DFT results

## V_As near the In₀.₅Ga₀.₅P/GaAs(001) interface, with the In₀.₅Ga₀.₅P pseudomorphic, 4.9 Å deep in GaAs, measured from interface 1, 4-fold coordinated by Ga
DFT-HSE06 results
remark: one site in one model; a metastable level; the defect moves or rebonds away from this site; not converged with the cell's size; this method missed its lab check
transition level above valence band of In0.5Ga0.5P (-2/-3): 1.07 eV
transition level below conduction band of In0.5Ga0.5P (-2/-3): 0.69 eV